Task: estimate the r²SCAN result for a (0 0 1)-oriented surface of Cu2SnS3 in Cc.
Answer: γ_surf 0.33 J/m²

Q: What does r²SCAN give for the (0001) surface of Y5Sb3 in P63/mcm?
A: The γ_surf is 0.91 J/m².